Simulation summary

- Al2Gd [Fd-3m, cubic]: r2SCAN+rVV10 formation energy -0.58 eV/atom
- BaPdI4O12 [P1, triclinic]: DFT-r2SCAN formation energy -0.76 eV/atom
- Ca10Ge16B6O51 [Pba2, orthorhombic]: B3LYP formation energy -2.38 eV/atom
- Ba2BiInSe5 [Cmc21]: revPBE+D3 formation energy -1.26 eV/atom